DFT results

r2SCAN+rVV10 run on cubic Ca2Rh6B (space group Fm-3m, no. 225) finished: formation enthalpy = -0.35 eV per atom
GGA-PBEsol run on Hf5RhSb2 (space group I4/mcm) finished: formation enthalpy = -0.59 eV per atom